Simulation summary

## Ca2Cu3Ga4Zn in P-4m2, neutral Ga monovacancy (site 1 of 3), 30-atom cell, from the pure elements
r2SCAN meta-GGA results
defect formation energy: 1.57 eV

## C2Se2Ti3Zr in P3m1, neutral Ti monovacancy (site 2 of 3), 32-atom cell, from the pure elements
GGA-PBEsol results
defect formation energy: 4.65 eV

## AgAu6Sn in P-6m2, neutral Ag self-interstitial, 24-atom cell, from the pure elements
rev-vdW-DF2 results
remark: doubtful: it includes the strain energy of another functional's geometry
defect formation energy: 2.44 eV

## ordered Ge2.5Si4.5C in Pmm2, neutral Cu in an interstitial position, 32-atom cell, from the pure elements
HSE06 hybrid DFT results
remark: doubtful: it includes the strain energy of another functional's geometry
defect formation energy: 1.83 eV

## Sc2YZn in P4/mmm, neutral Y on the Zn site, 32-atom cell, from the pure elements
r2SCAN+SOC results
remark: doubtful: it includes the strain energy of another functional's geometry
defect formation energy: 1.86 eV

## Ge3Sn4 in P1, neutral Li in an interstitial position, 28-atom cell, Ge-rich
MACE-MPA-0 (machine-learned potential) results
defect formation energy: -0.27 eV

## Ti3InO in Cmcm, neutral Ti-on-In antisite, 30-atom cell, from the pure elements
r2SCAN meta-GGA results
defect formation energy: 0.63 eV

## Ge2SbTi5 in I4/mcm, neutral Sb on the Ge site, 32-atom cell, from the pure elements
HSE06 hybrid DFT results
remark: doubtful: it includes the strain energy of another functional's geometry
defect formation energy: 0.50 eV

## Cl5Cs2Ni in I4mm, neutral Cs monovacancy, 32-atom cell, from the pure elements
HSE06 hybrid DFT results
remark: doubtful: it includes the strain energy of another functional's geometry
defect formation energy: 5.98 eV

## As6In8PSb in Fmm2, neutral P on the As site (site 1 of 2), 32-atom cell, from the pure elements
PET-OMat-S+D3(BJ) (machine-learned potential) results
defect formation energy: 0.02 eV

## As3Mo3Rb2 in P-6m2, neutral Mo monovacancy (site 2 of 2), 32-atom cell, from the pure elements
r2SCAN meta-GGA results
defect formation energy: 2.01 eV

## In3AlP3As in Cm, neutral In-on-P antisite (site 1 of 2), 32-atom cell, from the pure elements
HSE06 hybrid DFT results
remark: doubtful: it includes the strain energy of another functional's geometry
defect formation energy: 3.29 eV

## TaW14Zr in Cmmm, neutral W monovacancy (site 2 of 6), 32-atom cell, from the pure elements
GGA-PBEsol results
defect formation energy: 4.24 eV

## O3SrTc in Imma, neutral O monovacancy (4-fold site), 30-atom cell, from the pure elements
OFR2 results
remark: doubtful: it includes the strain energy of another functional's geometry
defect formation energy: 4.33 eV

## BrPZn2 in P-4m2, neutral P on the Zn site, 32-atom cell, from the pure elements
vdW-DF2 results
remark: doubtful: it includes the strain energy of another functional's geometry
defect formation energy: 2.05 eV

## ordered ZnSe0.5Te0.5 in Cm, neutral Se monovacancy (site 1 of 3), 36-atom cell, from the pure elements
SevenNet-l3i5 (machine-learned potential) results
defect formation energy: 3.18 eV

## MoS3SeTa in P-3m1, neutral Ta on the Mo site, 36-atom cell, from the pure elements
r2SCAN+rVV10 results
defect formation energy: -0.86 eV

## HfSe6TaTi in P3m1, neutral Se monovacancy (site 4 of 6), 36-atom cell, from the pure elements
HSE06+D3(BJ) results
remark: doubtful: it includes the strain energy of another functional's geometry
defect formation energy: 2.67 eV

## CaPPt3 in I4mm, neutral P self-interstitial, 25-atom cell, from the pure elements
GGA-PBEsol results
remark: doubtful: the cell, or its vacuum, may be too small for this result
defect formation energy: 1.69 eV

## Hf2CN in R3m, neutral C vacancy, 28-atom cell, from the pure elements
HSE06 hybrid DFT results
remark: doubtful: it includes the strain energy of another functional's geometry
defect formation energy: 2.19 eV

## Mn4SnTi in F-43m, neutral Sn on the Ti site, 24-atom cell, from the pure elements
GGA-PBEsol results
defect formation energy: 2.89 eV

## Cu3GaSr4 in Pmm2, neutral Sr monovacancy (next to 6 Cu, 1 Ga and 6 Sr), 32-atom cell, from the pure elements
r2SCAN meta-GGA results
defect formation energy: 1.60 eV

## AgBi2FO3 in P2_1/m, neutral O monovacancy (next to 3 Bi), 28-atom cell, from the pure elements
WC results
remark: doubtful: it includes the strain energy of another functional's geometry
defect formation energy: 3.10 eV

## Ge3Mg4O16Sn3 in P3m1, neutral O monovacancy (next to 3 Ge and 1 Mg), 26-atom cell, from the pure elements
DFT-LDA results
remark: doubtful: it includes the strain energy of another functional's geometry
defect formation energy: 5.59 eV

## Hf4AuZnC2 in P-6m2, neutral Zn-on-Hf antisite (site 1 of 2), 32-atom cell, from the pure elements
PET-OMAD-S (machine-learned potential) results
defect formation energy: 2.70 eV

## CMo4N7Zr4 in Pm, neutral Mo monovacancy (site 3 of 4), 32-atom cell, from the pure elements
r2SCAN+SOC results
remark: doubtful: it includes the strain energy of another functional's geometry
defect formation energy: 0.96 eV

## Al8Cu4Yb in Immm, neutral Yb on the Cu site, 26-atom cell, from the pure elements
HSE06 hybrid DFT results
remark: doubtful: it includes the strain energy of another functional's geometry
defect formation energy: 3.99 eV

## Al4CuRuW2 in Pmm2, neutral Cu on the W site (14-fold site), 32-atom cell, from the pure elements
r2SCAN+SOC results
defect formation energy: -0.39 eV

## SnZn2Zr5 in Fmmm, neutral Zr monovacancy (11-fold site), 32-atom cell, from the pure elements
r2SCAN meta-GGA results
remark: doubtful: it includes the strain energy of another functional's geometry
defect formation energy: 2.07 eV

## CuMg3Si2Y3 in P-62m, neutral Mg on the Si site, 27-atom cell, from the pure elements
r2SCAN+SOC results
remark: doubtful: it includes the strain energy of another functional's geometry
defect formation energy: 2.65 eV

## Hf3PdSb2Zr3 in P31m, neutral Zr monovacancy, 27-atom cell, from the pure elements
HSE06 hybrid DFT results
remark: doubtful: it includes the strain energy of another functional's geometry
defect formation energy: 3.30 eV

## Ca3InN3 in Cmcm, neutral N self-interstitial, 28-atom cell, from the pure elements
GGA-PBEsol results
defect formation energy: 0.83 eV